Calculated properties

| crystal | symmetry | system | method | remark | result |
|---|---|---|---|---|---|
| HfO2/SiO2/Si(001) stack with La doping in the dielectric | - | mean line of the regular O atoms inside the amorphous HfO2 in a stack | r2SCAN ΔSCF on HSE06 geometries | one small model of the interface; includes this model's interface dipole | O 1s core-level shift relative to the mean binding energy inside the amorphous SiO2 on the channel's top face -2.19 eV |
| (2×1)-reconstructed Si0.5Ge0.5(100) with each dimer atom capped by a single H | - | O atom (in C4H12HfO4; bonded to C and Hf; O-C 1.40 Å, O-Hf 1.95 Å) of reacted Hf(OMe)4 (inserted into a surface Ge-Si bond), coverage 0.82 per nm² | r2SCAN ΔSCF on r2SCAN+rVV10 geometries | not checked against measurements; one random arrangement of the alloy; other products may be lower | ΔBE(O 1s) vs. O bonded to C and Hf in Hf(OMe)4(g) -0.93 eV; initial-state part of the O 1s shift (relative to O bonded to C and Hf in gaseous Hf(OMe)4) 0.56 eV; final-state (screening) part of the O 1s shift (relative to O bonded to C and Hf in gaseous Hf(OMe)4) -1.49 eV |
| amorphous InGaZnO4 | - | O atom (of a hydroxyl; neighbours Ga at 1.95 Å (which has 4 O), In at 2.31 Å (5 O), In at 2.37 Å (5 O); H at 0.983 Å; 0.98 Å from the defect) at interstitial H (charge +1; as a hydroxyl; nearest metals Ga at 2.4 Å, Ga at 2.6 Å, In at 2.7 Å, In at 2.8 Å and In at 2.8 Å) | HSE06 ΔSCF on r2SCAN geometries | a learned potential made the glass; without the cell's charged background, about 0.2 eV higher per unit of positive charge | E_B(O 1s) − ⟨E_B(O 1s, defect-free film)⟩ 1.97 eV |
| amorphous SiO2 after drying, with 1.4 free OH/nm² and exposed, strained Si centers | - | O atom (in C4H10O3P; bonded to H and P) of reacted BuPO3H2 (split into C4H10O3P (on Si) and H (on O)), coverage 0.69 per nm² | r2SCAN ΔSCF on r2SCAN+rVV10 geometries | not checked against measurements; one small patch, and a learned potential made the glass; the surface is metastable, as it has a lower form; other products may be lower | core-level O 1s binding-energy shift (relative to O bonded to H and P in gaseous BuPO3H2) 0.32 eV; initial-state part of the O 1s shift (relative to O bonded to H and P in gaseous BuPO3H2) 0.96 eV; final-state (screening) part of the O 1s shift (relative to O bonded to H and P in gaseous BuPO3H2) -0.64 eV |
| amorphous Ga-Zn oxide (Ga:Zn = 5:1) | - | O atom (neighbours Ga at 1.86 Å (which has 5 O), Ga at 1.89 Å (5 O), Zn at 1.98 Å (5 O); 3.01 Å from the defect) at interstitial H (charge -1; as H on metal; nearest metals Ga at 1.6 Å, Ga at 2.4 Å, Ga at 2.9 Å, Ga at 3.0 Å and Zn at 3.1 Å) | r2SCAN ΔSCF | not checked against measurements; a learned potential made the glass; usually not the lowest form at this charge; without the cell's charged background, about 0.2 eV higher per unit of positive charge | E_B(O 1s) − ⟨E_B(O 1s, defect-free film)⟩ -0.61 eV |
| m-HfO2 | - | Si incorporated on the Hf sublattice (Si_Hf), charge 0, atom: O with 1 Si at 1.71 Å and 3 Hf at 2.35 to 2.77 Å, 1.7 Å from the defect | HSE06 ΔSCF on r2SCAN geometries | such values missed their lab check | O 1s binding energy shift with respect to the corresponding site in the pristine bulk 0.31 eV; O 1s BE shift referenced to the mean over O sites in the pristine host 0.57 eV |
| (001)-oriented monoclinic HfO2 on amorphous SiO2 | - | O atom (bonded to 1 Si at 1.60 Å and 1 Hf at 1.96 Å with an angle of 131°; 5.5 Å from the defect's centre; 0.6 Å into the amorphous SiO2 from the interface) at interstitial H (charge -1; 0.8 Å into the amorphous SiO2 from the interface) in a stack | HSE06 ΔSCF | atoms' shifts narrowly missed their lab check; one small model of the interface | change in the same atom's O 1s binding energy on introducing the defect -0.23 eV |
| amorphous mixed oxide of indium, gallium and zinc in the atomic proportions 1:3:6 | - | O atom (neighbours Ga at 1.88 Å (which has 4 O), Zn at 2.03 Å (3 O), Zn at 2.06 Å (4 O), Zn at 2.34 Å (5 O); 2.49 Å from the defect) at an O vacancy holding one H (charge +1; as H on metal; the missing O was bonded to 1 Ga and 3 Zn; nearest metals Zn at 1.7 Å, Zn at 1.9 Å, Zn at 2.2 Å, Ga at 2.9 Å and Zn at 2.9 Å) | r2SCAN ΔSCF | not checked against measurements; a learned potential made the glass; without the cell's charged background, about 0.2 eV higher per unit of positive charge | E_B(O 1s) − ⟨E_B(O 1s, defect-free film)⟩ 0.40 eV |
| orthorhombic Hf0.5Zr0.5O2(100) on amorphous SiO2 | - | O atom (bonded to 2 Si at 1.60 to 1.61 Å with an angle of 131°; 4.4 Å from the defect's centre; 2.0 Å into the amorphous SiO2 from the interface) at an O vacancy (charge +2; 0.7 Å into the amorphous SiO2 from the interface) in a stack | r2SCAN ΔSCF on HSE06 geometries | atoms' shifts narrowly missed their lab check; one small model of the interface; the alloy is an ordered stand-in; atoms move off their sites; includes this model's interface dipole; not converged with the cell's size | core-level O 1s binding-energy shift (relative to the mean line inside the orthorhombic Hf0.5Zr0.5O2 without the defect) 1.62 eV |
| amorphous HfO2 between TiN(001) electrodes | - | O atom (bonded to 2 Hf at 2.00 Å and 1 Ti at 2.04 Å; 2.9 Å from the defect's centre; 2.0 Å into the amorphous HfO2 from the electrode's outer plane) at O on N's site (in the electrode's outer plane) in a stack | LAK ΔSCF on r2SCAN geometries | atoms' shifts narrowly missed their lab check; one small model of the interface; the stack has a lower, rebuilt form; the shift's zero is unsure by a few tenths of an eV | shift in the oxygen 1s core-electron binding energy from its mean between 3 and 5.5 Å from the metal in defect-free amorphous HfO2 -0.41 eV |
| Ir(111) with a quarter monolayer of O adsorbed at fcc hollows in a (2×2) pattern | - | O atom (in C10H10Co2O4; bonded to C; O-C 1.18 Å; one of 2 alike) of reacted dicobalt hexacarbonyl tert-butylacetylene (split into C10H10Co2O4 (on Ir), CO (on Ir and O) and CO2 (with O from the slab, with no bond to the surface)), coverage 0.98 per nm² | RPBE ΔSCF on r2SCAN+rVV10 geometries | not checked against measurements; other products may be lower | core-level O 1s binding-energy shift (relative to O bonded to C in gaseous CCTBA, after adding the adsorbate-free surface's work function) -3.32 eV |
| alpha-Al2O3 | #167 | As incorporated on the Al sublattice (As_Al), charge -2, atom: O with 3 Al at 1.82 to 1.91 Å and 1 As at 2.00 Å, 2.0 Å from the defect | HSE06 ΔSCF on r2SCAN geometries | such values missed their lab check | O 1s core-level shift relative to the perfect crystal -1.32 eV |